DFT results

Calculations on a single Ge adatom on bare ZrN(100) with transition-state theory on r2SCAN+rVV10 (remark: this method missed its lab check on barriers; the program warned about an electronic state) yield a rate per path of hopping in the easiest direction (25 °C) of 7.1e-17 s⁻¹, a rate per path of hopping in the easiest direction (100 °C) of 4.3e-11 s⁻¹, a rate per path of hopping in the easiest direction (250 °C) of 0.00017 s⁻¹ and a rate per path of hopping in the easiest direction (400 °C) of 0.75 s⁻¹.
With r²SCAN, we obtain for a pair made of H at an interstitial site and the F self-interstitial in fluorite calcium fluoride (charge 0, C3v symmetry, local vibrational mode: the 3rd highest of 4) a share of the mode's kinetic energy (on an F 2.32 Å from the defect's F) of 0.46, a share of the mode's kinetic energy (on the defect's F) of 0.34, a share of the mode's kinetic energy (on an F 2.47 Å from the defect's F, the highest in share of 3 such) of 0.03, a share of the mode's kinetic energy (on an F 2.47 Å from the defect's F, the 2nd highest in share of 3 such) of 0.03, a share of the mode's kinetic energy (on an F 2.47 Å from the defect's F, the 3rd highest in share of 3 such) of 0.03 and a share of the mode's kinetic energy (on the defect's H) of 0.02.
With RPBE//rev-vdW-DF2, we obtain for *CH3C(CH)NH2 → *CH3C(C)NH2 + *H on the Co/Si-terminated CoSi2(110) facet (remark: not checked against measurements) a reaction energy (each species adsorbed separately) of 0.34 eV.
Calculations on an O atom (bonded to 2 In and 2 Ga; 2.87 Å from the defect) at an O vacancy holding one H (charge -1; as H on metal; the missing O was bonded to 1 In, 1 Ga and 2 Zn; nearest metals Ga at 1.8 Å, Zn at 1.8 Å, In at 2.4 Å, Zn at 2.4 Å and Ga at 2.6 Å) in a-In–Ga–Zn–O with cation ratio In:Ga:Zn = 3:2:1 with r²SCAN (remark: not checked against measurements; a learned potential made the glass; it may ionize in a larger cell; metals trap two of the electrons, and in HSE06 such forms are almost never as stable as charge +1; without the cell's charged background, about 0.2 eV higher per unit of positive charge; with the core hole its sign may differ) yield an initial-state O 1s binding-energy shift (relative to its element's mean in the defect-free film) of 0.52 eV and an initial-state O 1s binding-energy shift (relative to the same atom without the defect) of -0.23 eV.
With r²SCAN, we obtain for Pd interstitial at the perfect screw dislocation in cubic silicon (Si) (Fd-3m) (Burgers vector 1/2⟨110⟩, line along ⟨110⟩, core structure: glide set, reconstructed with a double period, one defect per 15.4 Å of line) (remark: this method missed its lab check) a binding energy to the dislocation (positive if they attract, charge 0) of 1.14 eV.
Calculations on one impact of a neutral 25 eV O atom on bare monoclinic HfO2(-111) slab (incident along the normal, on a line that passes 0.80 Å from O 1.2 Å below the top and 1.59 Å from Hf 1.2 Å below the top, slab at 0 K, depths below the host's highest atom, negative above it) with r2SCAN molecular dynamics (remark: one trajectory, not a mean) yield a kinetic energy of the slab (at 19.4 fs) of 2.51 eV, a kinetic energy of the slab (at 23.8 fs) of 8.64 eV, a kinetic energy of the slab (at 40.4 fs) of 9.77 eV, a kinetic energy of the slab (at 70.1 fs) of 7.61 eV, a kinetic energy of the slab (at 105.3 fs) of 10.19 eV and a kinetic energy of the slab (at 218.6 fs) of 11.48 eV.
With RPBE//rev-vdW-DF2, we obtain for the reaction Ru(Me-amd)2(CO)2* → Ru(Me-amd)(CO)2* + Me-amd* on Ru(0001) precovered with 5.0 CH3 per nm² (1.59 nm² cell, Me-amd: N,N'-dimethylacetamidinate) (remark: any barrier to entering the layer is left out; DFT didn't follow the whole path) an energy of the transition state relative to the gas-phase reactant of 2.18 eV.
With HISS, we obtain for a Mo dopant on an Al site in sapphire (alumina) (net spin 2 μB at charge +1 and 3 μB at charge 0) (remark: this method missed its lab check) a transition level above valence band (+1/0) of 3.90 eV and a transition level below conduction band (+1/0) of 5.55 eV.
Calculations on a Se dopant on a N site in beta-silicon nitride (P6_3/m) (charge +2, spin 1/2, on the N site with 3 Si at a mean 1.73 Å, about C3h symmetry, nucleus: Si with 3 N at 1.68 to 1.69 Å and 1 Se at 2.25 Å, 2.25 Å from the atom with the most spin, mean of 3 alike) with HSE06 (remark: the isotropic part lacks core polarization) yield an isotropic ²⁹Si hyperfine coupling a of 9.15 MHz and an axial ²⁹Si hyperfine coupling b (A∥ = a + 2b) of 0.47 MHz.
With r²SCAN, we obtain for an O atom (bonded to 1 In and 2 Ga; to 2 In and 2 Ga without the defect; 2.57 Å from the defect) at an O vacancy with one H 2.5 Å away (charge +1; as H on metal; the missing O was bonded to 3 Ga; the metals nearest to the vacant site are Ga at 1.8 Å, Ga at 2.2 Å, Ga at 2.3 Å, Zn at 2.8 Å and Ga at 3.1 Å) in a-In–Ga–Zn–O with cation ratio In:Ga:Zn = 1:4:1 (remark: not checked against measurements; a learned potential made the glass; without the cell's charged background, about 0.2 eV higher per unit of positive charge; with the core hole its sign may differ) an initial-state O 1s binding-energy shift (relative to its element's mean in the defect-free film) of 0.57 eV and an initial-state O 1s binding-energy shift (relative to the same atom without the defect) of 0.11 eV.
With B3LYP-D4/C-PCM with no outer waters, we obtain for [Ru(H2PO4)(OH)3(H2O)2](aq) (octahedral, triplet, ligand bound by 1 phosphoryl O, protonated at phosphoryl O ×2; ligand, in any protonation state: phosphate) a bond length from Ru to the ligand's phosphoryl O of 2.041 Å, a shortest bond length from Ru to hydroxide of 1.897 Å, a longest bond length from Ru to hydroxide of 1.960 Å, a shortest bond length from Ru to water of 2.130 Å and a longest bond length from Ru to water of 2.168 Å.
Calculations on a Ga atom (bonded to 4 O; 2.90 Å from the defect) at an O vacancy holding two H (charge 0; as two H on metals; the missing O was bonded to 2 In and 2 Zn; nearest metals In at 2.2 Å, In at 2.2 Å, Zn at 2.4 Å, Zn at 3.1 Å and Zn at 3.1 Å) in a-In–Ga–Zn–O with cation ratio In:Ga:Zn = 2:1:3 with r²SCAN (remark: not checked against measurements; a learned potential made the glass; with the core hole its sign may differ) yield an initial-state Ga 1s binding-energy shift (relative to its element's mean in the defect-free film) of 0.28 eV and an initial-state Ga 1s binding-energy shift (relative to the same atom without the defect) of -0.04 eV.
Calculations on a gain peak (mostly the symmetric C-H stretch of CH3 bonded to N; the higher in wavenumber of 2 such) in the infrared difference spectrum (after less before, reacting groups only, field normal to the surface, 20 cm-1 line width) of the step Hf(NMe2)4 → Hf(NMe2)3* + NMe2* on bare Al(111) (1.1 nm² cell) with r2SCAN+rVV10 (remark: such values missed their lab check in r2SCAN+rVV10; the product may have lower forms) yield a harmonic wavenumber of 2937 cm-1.
Calculations on polar orthorhombic (Pca21) HfO2 with Y on 6.25% of the cation sites and W on 3.12% of the cation sites (stress-free, one quasi-random Hf29Y2WO64 cell, uniform polarization reversal with the polar and spacer layers swapping roles) with HSE06 on r2SCAN+rVV10 geometries (remark: not checked against measurements; may be too low, as this method's own top may lie elsewhere; another path to the same state is lower) yield a switching barrier of 37.4 meV per formula unit.
With LAK with a full core hole on r2SCAN geometries, we obtain for an O atom (neighbours Zn at 1.85 Å (which has 3 O), Zn at 2.02 Å (4 O), Zn at 2.02 Å (4 O), In at 2.14 Å (5 O)) in a-In–Ga–Zn–O with cation ratio In:Ga:Zn = 1:1:2 (defect-free, quenched sample 7, rearranged to a lower form, 1 eV broadening, energy scale calibrated to ZnO's measured peak) (remark: such values missed their lab check; a learned potential made the glass) an onset of the O K-edge absorption (where the cross-section reaches 0.25 Mb) of 532.11 eV, a centroid of the O K-edge absorption (over 528 to 548 eV) of 538.65 eV, a peak energy of the O K-edge absorption (1st of 2 peaks) of 534.2 eV and a peak energy of the O K-edge absorption (2nd of 2 peaks) of 536.3 eV.
With r²SCAN, we obtain for K on Ga's site in β-Ga2O3 (C2/m) (on the Ga site with 6 O neighbours at a mean 2.00 Å, net spin 0 μB at charge 0 and 1 μB at charge -1) (remark: one charge is never the lowest (negative U)) a mass-weighted displacement ΔQ between the charge states (0/-1) of 4.70 amu^½ Å and a largest displacement of an atom between the charge states (0/-1) of 0.55 Å.
With r2SCAN+rVV10 on rescaled rev-vdW-DF2 geometries, we obtain for inward migration of B at the (111) surface of ferromagnetic Ni (2.1 B atoms/nm², from its most stable site up to 2.15 Å deep to that 2.15 to 4.3 Å deep) (remark: not checked against measurements) an overall barrier (without zero-point energy) of 1.83 eV.
With LAK on r2SCAN geometries, we obtain for an O atom (bonded to 2 Ga and 1 Zn; 3.55 Å from the defect) at interstitial H (charge +1; as a hydroxyl; nearest metals Ga at 2.4 Å, Zn at 2.6 Å, Ga at 2.7 Å, Ga at 2.9 Å and Zn at 3.0 Å) in amorphous In-Ga-Zn oxide (In:Ga:Zn = 1:3:2) (remark: such values missed their lab check; a learned potential made the glass) a quadrupole coupling C_Q of ¹⁷O of 5.29 MHz.
Calculations on the etch step (*Ge)(*Si)GeCl2 → the surface without it + GeCl2(g) (GeCl2 leaving; once the site has reacted with 1 HCl) on Si0.5Ge0.5(100)-(2×1), with one Cl on each dimer atom (at the Ge that starts bonded to Cl at 2.17, Cl at 2.18, Si at 2.41 and Ge at 2.45 Å, whose 2.41 Å bond breaks, whose 2.45 Å bond breaks, 1.22 nm² cell) with rev-vdW-DF2//r2SCAN+rVV10 (remark: r2SCAN+rVV10 missed its lab check on desorption; includes the strain of a crowded layer; one random arrangement of the alloy) yield a reaction energy (to the separated products) of 1.31 eV and a desorption energy of the gaseous product of 0.57 eV.
Calculations on V_SiH_2 near the interface of amorphous SiO2 on amorphous InGaZnO4 (1.8 Å into the amorphous SiO2 from interface 1) with TASK (remark: one site in one model; includes a wider rearrangement of the stack; an unsure charge correction; the same calculation in HSE06 missed its lab check) yield a transition level above valence band of amorphous InGaZnO4 (0/-2) of 0.72 eV.
With rev-vdW-DF2, we obtain for the elementary step AlCl3I* → AlCl2I* + Cl* on the Al/Cu-terminated θ-CuAl2(101) surface (remark: this method missed its lab check) an activation barrier from the adsorbed reactant of 0.01 eV.
Calculations on Au at an interstitial site in HZO (HfZrO4) (Cmmm) with r²SCAN (remark: this charge state isn't settled) yield a Bader charge of the Au atom (defect charge -3) of -0.98 e and a Bader charge of the Au atom (defect charge -5) of -1.59 e.
With PBE0-D3(BJ)/SMD//B3LYP-D4, we obtain for the H3PO4-induced splitting of the Si–N bond in a water-solvated silicon nitride cluster (SiF3-N(SiH3)2) (6 further explicit waters, etchant at 1 mol/L, associative path) (remark: this method missed its lab check; ωB97M-V's Si-N barriers are far below those from measured etch rates) a Gibbs energy barrier at 25 °C (largest rise from the reactants or any minimum reached first) of 38.3 kJ/mol and a log10 of the Eyring rate per bond in s⁻¹ (25 °C, 1 mol/L of etchant) of 6.1.
With ωB97M-V//ωB97X-D3(BJ), we obtain for the gas-phase conversion of MoClF5 to MoCl2F4 via protonolysis by HCl with release of HF (remark: this method missed its lab check on transition metals' reaction enthalpies) a reaction enthalpy at 298 K of 34.2 kJ/mol, a Gibbs energy of reaction at 100 °C and 1 bar of 33.2 kJ/mol, a Gibbs energy of reaction at 200 °C and 1 bar of 32.9 kJ/mol, a Gibbs energy of reaction at 300 °C and 1 bar of 32.6 kJ/mol and a Gibbs energy of reaction at 400 °C and 1 bar of 32.4 kJ/mol.